{"compound": "MgO (magnesium oxide)", "system": "magnesium-site silver, in its lowest form at each charge", "method": "HSE", "remark": "not checked against measurements", "acceptor level (0/1−) above E_v [eV]": 2.64, "shift per unit pressure of the (0/-1) defect level measured from the valence band edge, E_T − E_V [meV/GPa]": 27, "pressure derivative of the (0/-1) level depth below the conduction-band minimum [meV/GPa]": 38}
{"compound": "low quartz (silica)", "system": "silicon-site chromium, charge -2, spin 2, about C2 symmetry, nucleus: Cr with 4 O at 1.97 to 1.98 Å, part of the defect and with the most spin", "method": "PBEsol on HSE06 geometries", "remark": "transition-metal guests' couplings missed their lab check; the orbital term is left out, and may be large", "A_iso(⁵³Cr) [MHz]": 15.4, "axial part (A∥ − A_iso)/2 of the ⁵³Cr hyperfine tensor [MHz]": -4.42}
{"compound": "amorphous form of InGaZnO4", "system": "Ga atom (bonded to 4 O at 1.83 to 1.93 Å), defect-free, quenched sample 8", "method": "LAK on r2SCAN geometries", "remark": "such values missed their lab check; a learned potential made the glass", "⁷¹Ga C_Q [MHz]": 21.9}
{"compound": "LaRh3Si2", "space_group": "Imma, No. 74", "system": "r2SCAN structure, axes c < a < b", "method": "r2SCAN + Boltzmann transport with a constant relaxation time", "remark": "this method missed its lab check on Hall coefficients for a constant mean free path; so anisotropic that a polycrystal's value can lie far from the mean", "ordinary R_H at 295 K (H ∥ a, low-field limit, negative if electron-like) [×10⁻¹⁰ m³/C]": 7.10, "normal Hall coefficient at 295 K (low field along b, negative for n-type conduction) [×10⁻¹⁰ m³/C]": 23.4, "R_H (ordinary, B → 0, B ∥ c, T = 295 K, negative if electron-like) [×10⁻¹⁰ m³/C]": 23.3, "direction-averaged ordinary low-field Hall coefficient R_H at 295 K (negative for electrons) [×10⁻¹⁰ m³/C]": 17.9}
{"compound": "single Ag atom on freestanding 1H-MoSe2 monolayer with an Se divacancy formed by removing the top and bottom Se atoms of one column", "method": "HSE06+rVV10 on r2SCAN+rVV10 geometries", "remark": "the same calculation in r2SCAN+rVV10 missed its lab check", "E_bind at the most favourable binding site, free-atom reference, positive when bound [eV]": 2.56, "transition-state energy relative to the isolated atom, for passage through the sheet [eV]": -0.31, "energy change from an adatom on the pristine sheet to the most stable site [eV]": -1.83, "saddle-point energy for permeation through the sheet, relative to an adatom on the pristine sheet [eV]": 0.42}
{"compound": "β-gallium oxide", "space_group": "C2/m, No. 12", "system": "gallium-site vanadium, charge +2, on the Ga site with 4 O at 1.84 to 1.87 Å, atom: Ga with 4 O at 1.82 to 1.93 Å, 3.1 Å from the defect", "method": "r²SCAN", "ground-state q_Bader(Ga) [e]": 1.92, "shift in the QTAIM atomic charge of Ga from its value in the defect-free crystal [e]": 0.01}
{"compound": "anatase TiO2 with 1 In for Ti and 1 interstitial H in 8 formula units", "system": "lowest arrangement found, stress-free, space group Cm, the ideal anatase cell's axes a ≤ b", "method": "PBEsol on r2SCAN+rVV10 geometries", "remark": "not checked against measurements", "mean Born dynamical charge of titanium in the a direction [e]": 6.53, "mean titanium dynamical effective charge along the b axis [e]": 5.84, "mean cc component of the Born effective charge tensor of Ti [e]": 5.49, "mean Born dynamical charge of indium in the a direction [e]": 3.82, "mean indium dynamical effective charge along the b axis [e]": 3.84, "mean cc component of the Born effective charge tensor of In [e]": 3.77}
{"compound": "AlN with dual cation substitution by Zn (8.33%) and Si (8.33%) in the layered-hexagonal (h-BN-type) phase, layers held planar", "system": "clamped to the wurtzite phase's (0001) plane at +3% biaxial strain, one quasi-random Al40Zn4Si4N48 cell", "method": "DFT-LDA", "remark": "not checked against measurements", "lattice constant a [Å]": 3.177, "lattice parameter c [Å]": 4.264}